At the r²SCAN level, tungsten diselenide (WSe2) (space group P-6m2) shows a high-frequency relative permittivity of 10.23.

According to r²SCAN, As2SrZn2 (space group P-3m1) has a high-frequency relative permittivity of 10.73.